Simulation summary

GaAlN2 [P3m1], +1% uniaxial strain along [0001]
functional: PBEsol
V/N: 11.0 Å3/atom